First-principles data

We ran r2SCAN+rVV10 on Sn substituting for Hg in cinnabar-type HgSe [P3221] (1 in 12) and found that its substitution energy E_sub is 0.04 eV.